First-principles data

Calculations on tetragonal VPd12Ag3 (space group P4/mmm) with r²SCAN yield a density of electronic states g(E) within roughly 0.4 eV on either side of the Fermi level of 0.924 states/eV per atom.
With BEEF-vdW, we obtain for a neutral Zn antisite on the Ta site (Zn_{Ta}) (site 2 of 2) in tetragonal Ta4Ir5Zn (space group P4/mmm) (40-atom host supercell) a density of electronic states g(E) within roughly 0.4 eV on either side of the Fermi level of 0.643 states/eV per atom.